{"compound": "the aqueous oxidation of the Si-H bond of SiH(SiH3)2-H (a cluster model of silicon) by H2O2", "system": "1 further explicit water, etchant at 1 mol/L, multistep oxidation", "method": "PBE0-D3(BJ)/SMD//B3LYP-D4", "remark": "this method missed its lab check", "Gibbs energy change ΔG for forming the prereaction complex from the separated reactants at 25 °C [kJ/mol]": 29.5, "Gibbs free energy of the first transition state (Si-O bond formation) relative to the separated reactants at 25 °C [kJ/mol]": 143.1, "ΔG of the adduct intermediate with respect to the separate reactants at 25 °C [kJ/mol]": 135.4, "G(TS2) − G(separated reactants) at 25 °C (TS2: H–O formation, Si–H and O–O cleavage) [kJ/mol]": 145.7, "G_rel of the product complex (25 °C, reference: infinitely separated reactants) [kJ/mol]": -385.6}
{"compound": "acid hydrolysis of the Cd–S bond in the CdS cluster model Cd(OH)(H2O)2-SH by aqueous H3O⁺", "system": "3 further explicit waters, etchant at 1 mol/L, hydrolysis", "method": "LC-ωPBE-D3(BJ)/SMD//B3LYP-D4", "remark": "this method missed its lab check; includes the metal's uptake of water; the metal may hold too few waters", "Gibbs energy change ΔG for forming the prereaction complex from the separated reactants at 25 °C [kJ/mol]": -43.7, "Gibbs energy of the transition state relative to the separated reactants (2 Cd-O bonds form and Cd-S breaks, 25 °C) [kJ/mol]": 11.7, "G_rel of the product complex (25 °C, reference: infinitely separated reactants) [kJ/mol]": -5.0}